{"compound": "Ac6SbO12", "space_group": "R-3, No. 148", "method": "r²SCAN", "total spin moment M_spin with spin–orbit coupling (SOC) [μB per formula unit]": 0.78}
{"compound": "Sc3AuGa3", "space_group": "Imm2", "method": "r²SCAN", "total spin moment M_spin with spin–orbit coupling (SOC) [μB per formula unit]": 0.61}
{"compound": "Y6CoBi2 intermetallic", "space_group": "Imm2, No. 44", "method": "r²SCAN+rVV10", "total spin moment M_spin with spin–orbit coupling (SOC) [μB per formula unit]": 3.77}
{"compound": "YZrSb (yttrium zirconium antimonide)", "space_group": "I4/mmm, No. 139", "method": "r²SCAN+rVV10", "total spin moment M_spin with spin–orbit coupling (SOC) [μB per formula unit]": 0.20}